Simulation summary

- Fe8N, thin film exposing the (101) face, about 8 Å thick, with Co for the outermost Fe: DFT (r2SCAN) magnetic moment 2.28 μB per atom
- Ce2SeF4 (10-11) surface (#166), 3.5 Å film: DFT (PBEsol) magnetic moment 0.29 μB per atom
- CoNi, thin film exposing the (001) face, about 8 Å thick ({10-11} on the underlying hexagonal axes): HLE17 magnetic moment 1.18 μB per atom
- SmRu2Si2 (#139): DFT (LDA) magnetic moment 1.14 μB per atom
- Ba2NiF6, thin film exposing the (0001) face, about 9 Å thick (on the ordered crystal's own axes): DFT (r2SCAN) magnetic moment 0.22 μB per atom
- La2FeCoO6 (R-3): r²SCAN+rVV10 magnetic moment 0.50 μB per atom
- CrFeSb4 (#10): hybrid DFT (HSE06) magnetic moment 0.72 μB per atom
- HfFeIr2Co2Ga2 (#115): BEEF-vdW magnetic moment 0.49 μB per atom
- Pd2NiAu (11-20) surface (#166), 6.9 Å film: hybrid DFT (HSE06) (remark: doubtful: the cells may be in different spin or electronic states, so their differences needn't come from the stated change) magnetic moment 0.46 μB per atom
- Cr4ZnC2P (11-20) surface (#187), 5.7 Å film: HISS magnetic moment 1.17 μB per atom
- Fe7Co2 (10-10) surface (#164), 6.9 Å film: DFT (LDA) magnetic moment 2.38 μB per atom
- CrRh3 (311) surface (#221), 6.8 Å film: DFT (LDA) magnetic moment 0.37 μB per atom
- Rh2Ni3, thin film exposing the (001) face, about 13 Å thick ({110} on the underlying cubic axes): vdW-DF-cx magnetic moment 0.46 μB per atom
- MoCo2Al (Fm-3m): PBEsol+SOC magnetic moment 0.64 μB per atom
- CrSnO4 (I-4m2), (100) surface, 7.6 Å film: r²SCAN+rVV10 magnetic moment 0.33 μB per atom
- lacunar spinel V4GeSe8 (001) surface (#216), 5.0 Å film: BLYP magnetic moment 0.30 μB per atom
- MnCo4 (I4/m): hybrid DFT (HSE06) magnetic moment 2.27 μB per atom
- KRhF6 (#166): DFT (PBEsol) magnetic moment 0.25 μB per atom
- CrSn2 (#70): DFT (PBEsol) (remark: not the ground state) magnetic moment 0.93 μB per atom
- W4Mn (I4/m): DFT (PBEsol) magnetic moment 0.24 μB per atom
- Cs2MoOBr5 (100) surface (#107), 15.0 Å film: hybrid DFT (HSE06) magnetic moment 0.11 μB per atom
- IrRh2Co4 (Imm2): DFT (PBEsol) magnetic moment 0.94 μB per atom
- MnTa2S6 (#12), nanosheet, 2 layers: SOGGA magnetic moment 0.13 μB per atom
- MgSc3Fe2 (110) surface (#123), 6.6 Å film: hybrid DFT (HSE06) magnetic moment 0.50 μB per atom
- Ni5Si (10-10) surface (#189), 3.7 Å film: hybrid DFT (HSE06) magnetic moment 0.73 μB per atom
- Ta2MnRu (#123): DFT (r2SCAN) magnetic moment 0.00 μB per atom
- MnRhTe, (110) film, about 11 Å thick (on the ordered crystal's own axes), with Fe for the outermost Mn: DFT (PBEsol) magnetic moment 1.32 μB per atom
- FeCo3Ga2 (P4/mmm), (101) surface, 5.4 Å film: hybrid DFT (HSE06) magnetic moment 1.27 μB per atom
- Ni3Fe (110) surface (#123), 7.0 Å film: BEEF-vdW magnetic moment 1.17 μB per atom
- Cs2RbMnO4 (100) surface (#44), 6.3 Å film: r²SCAN+rVV10 magnetic moment 0.25 μB per atom
- Eu2O2S (11-20) surface (#164), 5.8 Å film: HISS magnetic moment 2.40 μB per atom
- SrCuCrAs2 (I-4m2): r²SCAN+rVV10 magnetic moment 0.60 μB per atom